## NH overlayer on Ru(0001), 1.02 nm² cell
optB88-vdW//rev-vdW-DF2 results
ΔEf per adsorbate at 1.0 nm^-2 vs. NH3(g) and H2(g), mean: -0.80 eV
ΔEf per adsorbate at 3.9 nm^-2 vs. NH3(g) and H2(g), mean: -0.72 eV
ΔEf per adsorbate at 5.9 nm^-2 vs. NH3(g) and H2(g), mean: -0.57 eV
ΔEf per adsorbate at 7.9 nm^-2 vs. NH3(g) and H2(g), mean: -0.52 eV
ΔEf per adsorbate at 9.8 nm^-2 vs. NH3(g) and H2(g), mean: -0.42 eV
ΔEf per adsorbate at 11.8 nm^-2 vs. NH3(g) and H2(g), mean: -0.27 eV

## NH2 adlayer on the Al/Rh-terminated RhAl(110) surface, 1.01 nm² cell
rev-vdW-DF2 results
remark: not checked against measurements; the surface itself rearranges; at best metastable in rev-vdW-DF2; a forced packing, past saturation
ΔEf per adsorbate at 15.8 nm^-2 vs. NH3(g) and H2(g), mean: 0.41 eV

## CH adlayer/C49-TiSi2(021) (Si-terminated, a < c < b), 1.36 nm² cell
rev-vdW-DF2 results
remark: not checked against measurements
ΔEf per adsorbate at 0.7 nm^-2 vs. CH4(g) and H2(g), mean: 0.67 eV
ΔEf per adsorbate at 2.2 nm^-2 vs. CH4(g) and H2(g), mean: 0.61 eV
ΔEf per adsorbate at 3.7 nm^-2 vs. CH4(g) and H2(g), mean: 0.60 eV
ΔEf per adsorbate at 4.4 nm^-2 vs. CH4(g) and H2(g), mean: 0.78 eV
ΔEf per adsorbate at 5.9 nm^-2 vs. CH4(g) and H2(g), mean: 1.04 eV
ΔEf per adsorbate at 7.4 nm^-2 vs. CH4(g) and H2(g), mean: 1.23 eV

## acac adlayer on mixed Al/Sc-terminated Al3Sc(111), 2.03 nm² cell, acac: acetylacetonate
r²SCAN+rVV10//rev-vdW-DF2 results
remark: not checked against measurements; the surface itself rearranges; at best metastable in rev-vdW-DF2; may be far too high, as forms that rebuild the surface were set aside
mean formation energy per adsorbate at 4.4 per nm², referenced to CH4(g), H2O(g) and H2(g): 4.85 eV

## an adlayer of atomic Si on Co/Si-terminated CoSi2(110), 1.21 nm² cell
RPBE//rev-vdW-DF2 results
remark: not checked against measurements
ΔEf per adsorbate at 0.8 nm^-2 vs. SiH4(g) and H2(g), mean: -0.07 eV
ΔEf per adsorbate at 12.4 nm^-2 vs. SiH4(g) and H2(g), mean: -0.11 eV
ΔEf per adsorbate at 14.8 nm^-2 vs. SiH4(g) and H2(g), mean: -0.10 eV

## an adlayer of NH on Si-terminated NiSi2(111), 1.15 nm² cell
optB88-vdW//rev-vdW-DF2 results
remark: not checked against measurements; lies above a mixture of thinner and denser layers in rev-vdW-DF2
ΔEf per adsorbate at 3.5 nm^-2 vs. NH3(g) and H2(g), mean: 0.17 eV

## an adlayer of atomic Ir on Ir(111), 1.03 nm² cell
r²SCAN+rVV10//rev-vdW-DF2 results
remark: not checked against measurements; lies above a mixture of thinner and denser layers in rev-vdW-DF2
mean formation energy per adsorbate under Ir-rich conditions (μ_Ir of the bulk solid) at 3.9 nm⁻²: 1.20 eV
mean formation energy per adsorbate under Ir-rich conditions (μ_Ir of the bulk solid) at 5.8 nm⁻²: 0.99 eV
mean formation energy per adsorbate under Ir-rich conditions (μ_Ir of the bulk solid) at 7.8 nm⁻²: 0.71 eV
mean formation energy per adsorbate under Ir-rich conditions (μ_Ir of the bulk solid) at 9.7 nm⁻²: 0.57 eV
mean formation energy per adsorbate under Ir-rich conditions (μ_Ir of the bulk solid) at 11.6 nm⁻²: 0.37 eV
mean formation energy per adsorbate under Ir-rich conditions (μ_Ir of the bulk solid) at 13.6 nm⁻²: 0.21 eV

## atomic Ta adlayer on Al-terminated Al3Ta(110), 1.4 nm² cell
RPBE//rev-vdW-DF2 results
remark: not checked against measurements
mean formation energy per adsorbate under Ta-rich conditions (μ_Ta of the bulk solid) at 0.7 nm⁻²: 2.03 eV
mean formation energy per adsorbate under Ta-rich conditions (μ_Ta of the bulk solid) at 17.2 nm⁻²: 0.60 eV

## an adlayer of (CH3)3CN on Si-terminated Mo5Si3(110), 1.68 nm² cell
RPBE//rev-vdW-DF2 results
remark: not checked against measurements; at best metastable in rev-vdW-DF2; a forced packing, past saturation; may be far too high, as forms that rebuild the surface were set aside
mean formation energy per adsorbate at 6.0 per nm², referenced to CH4(g), NH3(g) and H2(g): 6.70 eV

## γ-TiAl(110) (Al termination) with a N(CH3)2 adlayer, 1.37 nm² cell
r²SCAN+rVV10//rev-vdW-DF2 results
remark: not checked against measurements; the surface itself rearranges; at best metastable in rev-vdW-DF2; may be far too high, as forms that rebuild the surface were set aside; the slab's lower magnetic state isn't used
mean formation energy per adsorbate at 7.3 per nm², referenced to CH4(g), NH3(g) and H2(g): 2.30 eV

## an adlayer of ZrCp on Si-terminated ZrSi2(021) (axes c < a < b), 0.92 nm² cell
RPBE//rev-vdW-DF2 results
remark: not checked against measurements
average formation energy per adsorbate at a coverage of 1.1 nm⁻², relative to bulk Zr and gas-phase CH4 and H2: 3.96 eV
average formation energy per adsorbate at a coverage of 2.2 nm⁻², relative to bulk Zr and gas-phase CH4 and H2: 4.33 eV
average formation energy per adsorbate at a coverage of 3.3 nm⁻², relative to bulk Zr and gas-phase CH4 and H2: 4.79 eV
average formation energy per adsorbate at a coverage of 4.4 nm⁻², relative to bulk Zr and gas-phase CH4 and H2: 5.34 eV

## Al/Co-terminated CoAl(110) with an adlayer of H atoms, 0.91 nm² cell
optB88-vdW//rev-vdW-DF2 results
remark: not checked against measurements
adlayer formation energy per adsorbate at 17.6/nm², with gas-phase H2 as the reference state: -0.42 eV
adlayer formation energy per adsorbate at 19.7/nm², with gas-phase H2 as the reference state: -0.34 eV
adlayer formation energy per adsorbate at 21.9/nm², with gas-phase H2 as the reference state: -0.25 eV
adlayer formation energy per adsorbate at 23.0/nm², with gas-phase H2 as the reference state: -0.21 eV

## adsorbed CH on the Al-terminated (001) surface of θ-CuAl2, 1.46 nm² cell
r²SCAN+rVV10//rev-vdW-DF2 results
remark: not checked against measurements; the surface itself rearranges
ΔEf per adsorbate at 9.6 nm^-2 vs. CH4(g) and H2(g), mean: 1.11 eV

## HCOO overlayer on W(110), 1.14 nm² cell
optB88-vdW//rev-vdW-DF2 results
remark: a forced packing, past saturation
mean formation energy per adsorbate at 9.7 per nm², referenced to H2O(g), CH4(g) and H2(g): 0.41 eV
mean formation energy per adsorbate at 10.5 per nm², referenced to H2O(g), CH4(g) and H2(g): 0.66 eV
mean formation energy per adsorbate at 11.4 per nm², referenced to H2O(g), CH4(g) and H2(g): 1.00 eV

## HCOO overlayer on Ni(111), 0.85 nm² cell
RPBE//rev-vdW-DF2 results
remark: not checked against measurements; the surface itself rearranges; at best metastable in rev-vdW-DF2; a forced packing, past saturation
mean formation energy per adsorbate at 11.8 per nm², referenced to H2O(g), CH4(g) and H2(g): 3.47 eV

## N(CH3)2 adlayer on the Co/Si-terminated CoSi(100) surface, 1.17 nm² cell
r²SCAN+rVV10//rev-vdW-DF2 results
remark: not checked against measurements; the surface itself rearranges; a forced packing, past saturation; the energy of spin polarization is rev-vdW-DF2's; the slab's lower magnetic state isn't used
mean formation energy per adsorbate at 6.8 per nm², referenced to CH4(g), NH3(g) and H2(g): 2.35 eV

## (CH3)3CN adlayer on the N-terminated ε-TaN(10-11) surface, 1.12 nm² cell
rev-vdW-DF2 results
remark: not checked against measurements
mean formation energy per adsorbate at 0.9 per nm², referenced to CH4(g), NH3(g) and H2(g): 0.56 eV
mean formation energy per adsorbate at 1.8 per nm², referenced to CH4(g), NH3(g) and H2(g): 0.59 eV
mean formation energy per adsorbate at 2.7 per nm², referenced to CH4(g), NH3(g) and H2(g): 0.72 eV
mean formation energy per adsorbate at 3.6 per nm², referenced to CH4(g), NH3(g) and H2(g): 0.80 eV

## Br adatom layer on the (321) face of molybdenum, 1.11 nm² cell
r²SCAN+rVV10//rev-vdW-DF2 results
remark: a forced packing, past saturation
adlayer formation energy per adsorbate at 12.6/nm², with gas-phase Br2 as the reference state: -1.79 eV

## an adlayer of SiF on Si-terminated tetragonal WSi2(112), 1.24 nm² cell
r²SCAN+rVV10//rev-vdW-DF2 results
remark: not checked against measurements; lies above a mixture of thinner and denser layers in rev-vdW-DF2; may be far too high, as forms that rebuild the surface were set aside
mean formation energy per adsorbate at 6.4 per nm², referenced to HF(g), SiH4(g) and H2(g): -1.43 eV

## an adlayer of SiH on Si-terminated hexagonal MoSi2(10-11), 1.07 nm² cell
r²SCAN+rVV10//rev-vdW-DF2 results
remark: not checked against measurements
ΔEf per adsorbate at 0.9 nm^-2 vs. SiH4(g) and H2(g), mean: -0.91 eV
ΔEf per adsorbate at 3.7 nm^-2 vs. SiH4(g) and H2(g), mean: -0.85 eV
ΔEf per adsorbate at 5.6 nm^-2 vs. SiH4(g) and H2(g), mean: -0.71 eV
ΔEf per adsorbate at 7.5 nm^-2 vs. SiH4(g) and H2(g), mean: -0.57 eV
ΔEf per adsorbate at 9.4 nm^-2 vs. SiH4(g) and H2(g), mean: -0.42 eV
ΔEf per adsorbate at 11.2 nm^-2 vs. SiH4(g) and H2(g), mean: -0.34 eV

## layer of adsorbed H atoms on Ni/Si-terminated NiSi(010) (lattice parameters b < a < c), 1.16 nm² cell
optB88-vdW//rev-vdW-DF2 results
remark: not checked against measurements
adlayer formation energy per adsorbate at 0.9/nm², with gas-phase H2 as the reference state: -0.45 eV
adlayer formation energy per adsorbate at 3.5/nm², with gas-phase H2 as the reference state: -0.47 eV
adlayer formation energy per adsorbate at 6.9/nm², with gas-phase H2 as the reference state: -0.47 eV
adlayer formation energy per adsorbate at 10.4/nm², with gas-phase H2 as the reference state: -0.35 eV
adlayer formation energy per adsorbate at 13.9/nm², with gas-phase H2 as the reference state: -0.26 eV
adlayer formation energy per adsorbate at 17.3/nm², with gas-phase H2 as the reference state: -0.14 eV

## adlayer of MoCp on Si-terminated Mo3Si(110), 1.35 nm² cell
RPBE//rev-vdW-DF2 results
remark: not checked against measurements; at best metastable in rev-vdW-DF2; a forced packing, past saturation
average formation energy per adsorbate at a coverage of 5.9 nm⁻², relative to bulk Mo and gas-phase CH4 and H2: 8.87 eV

## adlayer of acac on Sc/Si-terminated ScSi(010) (axes c < a < b), 1.16 nm² cell, acac: acetylacetonate
optB88-vdW//rev-vdW-DF2 results
remark: not checked against measurements; the program warned about an electronic state; may be far too high, as forms that rebuild the surface were set aside
mean formation energy per adsorbate at 4.3 per nm², referenced to CH4(g), H2O(g) and H2(g): 2.55 eV

## N adatom layer on the (211) face of rhodium, 1.07 nm² cell
optB88-vdW//rev-vdW-DF2 results
remark: the surface itself rearranges; at best metastable in rev-vdW-DF2
adlayer formation energy per adsorbate at 16.9/nm², with gas-phase N2 as the reference state: 0.61 eV

## an adlayer of SiF on Si-terminated TiSi(210) (axes b < c < a), 0.97 nm² cell
rev-vdW-DF2 results
remark: not checked against measurements; at best metastable in rev-vdW-DF2
mean formation energy per adsorbate at 14.4 per nm², referenced to HF(g), SiH4(g) and H2(g): -1.12 eV

## Si-terminated TaSi2(10-12) with an adlayer of SiF, 1.53 nm² cell
RPBE//rev-vdW-DF2 results
remark: not checked against measurements; the surface itself rearranges; lies above a mixture of thinner and denser layers in rev-vdW-DF2
mean formation energy per adsorbate at 5.9 per nm², referenced to HF(g), SiH4(g) and H2(g): -1.15 eV

## CN adlayer on the Al/Ir-terminated IrAl(110) surface, 1.02 nm² cell
rev-vdW-DF2 results
remark: not checked against measurements; at best metastable in rev-vdW-DF2; a forced packing, past saturation
mean formation energy per adsorbate at 12.7 per nm², referenced to CH4(g), NH3(g) and H2(g): 3.25 eV

## N/Ti-terminated TiN(100) with an adlayer of C atoms, 1.07 nm² cell
RPBE//rev-vdW-DF2 results
remark: not checked against measurements
ΔEf per adsorbate at 0.9 nm^-2 vs. CH4(g) and H2(g), mean: 3.57 eV
ΔEf per adsorbate at 3.7 nm^-2 vs. CH4(g) and H2(g), mean: 3.62 eV

## adlayer of HfCp on Si-terminated HfSi(210) (axes b < c < a), 1.07 nm² cell
rev-vdW-DF2 results
remark: not checked against measurements; a forced packing, past saturation
average formation energy per adsorbate at a coverage of 5.6 nm⁻², relative to bulk Hf and gas-phase CH4 and H2: 5.34 eV

## Si-terminated NbSi2(10-12) with an adlayer of CHC, 1.53 nm² cell
RPBE//rev-vdW-DF2 results
remark: not checked against measurements; the surface itself rearranges; lies above a mixture of thinner and denser layers in rev-vdW-DF2
ΔEf per adsorbate at 9.8 nm^-2 vs. CH4(g) and H2(g), mean: 3.91 eV

## adlayer of NiCp on Ni-terminated δ-Ni2Si(100) (axes b < a < c), 1.57 nm² cell
rev-vdW-DF2 results
remark: not checked against measurements
average formation energy per adsorbate at a coverage of 5.7 nm⁻², relative to bulk Ni and gas-phase CH4 and H2: 5.80 eV

## Si-terminated IrSi(011) bearing a NH adlayer (axes b < a < c), 1.57 nm² cell
RPBE//rev-vdW-DF2 results
remark: not checked against measurements; the surface itself rearranges; the thin slab's top layer has slid
ΔEf per adsorbate at 13.3 nm^-2 vs. NH3(g) and H2(g), mean: 0.92 eV